DFT-r2SCAN gives a Ga atom (bonded to 4 O; 2.59 Å from the defect) at interstitial H (charge +1; as a hydroxyl; nearest metals Ga at 2.3 Å, In at 2.6 Å, Ga at 2.6 Å, Zn at 2.7 Å and Ga at 2.9 Å) in amorphous InGaZnO4 (remark: such values missed their lab check; a learned potential made the glass) a quadrupole coupling C_Q of ⁷¹Ga of 20.2 MHz and a field-gradient asymmetry η of 0.84.